First-principles data

1. Au2Ag2SnBi in I4mm, neutral Bi vacancy, 30-atom cell, from the pure elements: DFT-PBEsol formation energy 1.32 eV
2. V2MnBr6 (vanadium manganese bromide) in C2/m, neutral manganese-on-vanadium antisite, 27-atom cell, from the pure elements: rVV10 (remark: not the ground state) formation energy 0.26 eV
3. Tl2HSBr, (100) surface slab, about 12 Å thick (on the ordered crystal's own axes), with Cs for the outermost Tl: DFT-PBEsol electron affinity 2.21 eV
4. InVSe2 (indium vanadium selenide) in P-6m2: PET-OMAD-S (machine-learned potential) bulk modulus 55 GPa